Simulation summary

## CdIn₂SiO₆ in R3
HSE results
remark: doubtful: it includes the strain energy of another functional's geometry
formation energy: -1.79 eV per atom

## Rb₂NaRhH₆ in P3̄m1
MACE-MPA-0 (machine-learned potential) results
formation energy: -0.36 eV per atom

## W₂Al₂S₅O₃ in Imm2
AM05 results
formation energy: -1.20 eV per atom

## magnesium telluromolybdate in P312
GGA-PBEsol results
formation energy: -1.77 eV per atom

## In₆P₃SbAs₂ in C2/m
HSE results
formation energy: -0.02 eV per atom

## PtCuAl₂ in I4/mmm
r²SCAN results
formation energy: -0.69 eV per atom

## CdZnAl₂In₂O₈ in Cm
optPBE-vdW results
formation energy: -2.06 eV per atom

## ZrAl₂Ge in I4/mmm
GGA-PBEsol results
formation energy: -0.51 eV per atom